Simulation summary

compound, space group, system, theory, remark, result
orthorhombic platinum monosilicide, Pnma, -, GGA-PBEsol, -, θ_D from elastic constants 333.2 K
TiNb3Ir4Co4, Imm2, -, HSE06, -, electronic density of states near the Fermi level (within about 0.4 eV) 0.503 states/eV per atom
FrScSe2, P63/mmc, -, HSE06, -, a-axis lattice constant 4.064 Å; c-axis length 16.75 Å; density ρ 5.904 g cm⁻³; mean nearest-neighbour distance 2.970 Å; smallest interatomic separation 2.758 Å
KLaFe2O6, P4/mmm, "V_O^{×} (site 2 of 3), 40-atom supercell, referenced to the pure elements", HSE06, doubtful: it includes the strain energy of another functional's geometry, formation enthalpy -0.40 eV